We ran PBEsol on C1 Mo2 (space group P-3m1, No. 164) (+0.75% biaxial strain in the (10-10) plane) and found that its minimum optical phonon frequency ω_min at the Γ point (imaginary modes negative) is 194.6 cm-1.
We ran r²SCAN on Ba4 O5 Pb1 (space group I4, No. 79) and found that its minimum optical phonon frequency ω_min at the Γ point (imaginary modes negative) is -65.64 cm-1, its mean high-frequency relative permittivity is 4.511, its isotropically averaged refractive index n(λ → ∞) is 2.124 and its Δn (ne − no) is -0.059.
We ran r²SCAN on ordered Ba₀.₅Sr₀.₅ZnOS (space group P3m1, No. 156) and found that its minimum optical phonon frequency ω_min at the Γ point (imaginary modes negative) is 55.42 cm-1, its mean high-frequency relative permittivity is 4.498, its isotropically averaged refractive index n(λ → ∞) is 2.121 and its Δn (ne − no) is -0.189.
When Ti2Cu3Ga (space group P4/mmm) is calculated with revTPSS, the formation enthalpy is -0.11 eV/atom.